{"compound": "Cs2MnF4", "space_group": "I4/mmm", "method": "LMBJ", "remark": "not the ground state; doubtful", "average electron effective mass [m_0]": 1.81}
{"compound": "monoclinic C₇H₄Cl₂O", "space_group": "P2₁", "system": "+1.5% equibiaxial strain in (001)", "method": "r2SCAN+D3(BJ)", "average electron effective mass [m_0]": 3.37}
{"compound": "Zn6SSeTe4", "space_group": "P3m1", "method": "DFT-PBEsol", "average electron effective mass [m_0]": 0.11}
{"compound": "trigonal BaBiAsO₆", "space_group": "P312", "method": "mTASK", "average electron effective mass [m_0]": 0.70}
{"compound": "rhombohedral perovskite KNbO₃", "system": "+0.75% shear deformation between [112̄0] and [11̄00]", "method": "DFT (LDA)", "average electron effective mass [m_0]": 0.43}
{"compound": "monoclinic Zn₄SeTe₂S", "space_group": "Cm", "system": "under uniaxial strain of -0.8% in the [001] direction", "method": "DFT-PBEsol", "average electron effective mass [m_0]": 0.11}
{"compound": "triclinic Pb₅SiO₈", "space_group": "P1̄", "method": "r2SCAN+rVV10", "remark": "doubtful", "average electron effective mass [m_0]": 1.40}
{"compound": "β-CsPbBr₃", "system": "under uniaxial strain of -2% in the [001] direction", "method": "DFT-PBEsol", "average electron effective mass [m_0]": 0.20}
{"compound": "triclinic C₆H₁₀Cl₄N₄Pd", "space_group": "P1̄", "method": "rVV10", "remark": "doubtful", "average electron effective mass [m_0]": 2.22}
{"compound": "triclinic C₁₆H₁₁BrO", "space_group": "P1", "method": "r2SCAN+D3(BJ)", "remark": "doubtful", "average electron effective mass [m_0]": 5.40}
{"compound": "C4H8N10O8", "space_group": "P-1", "method": "DFT-r2SCAN", "remark": "doubtful", "average electron effective mass [m_0]": 4.39}
{"compound": "tetragonal Zn₂SiS₄", "space_group": "I4̄2d", "method": "DFT-r2SCAN", "average electron effective mass [m_0]": 0.41}